Calculated properties

PET-OMAD-S (machine-learned potential) predicts that Sn6In5 (C2/m, No. 12) (remark: doubtful: it relaxed to a cell whose proportions differ from the given one's by over 8%) has an average volume per atom of 27 Å^3/atom.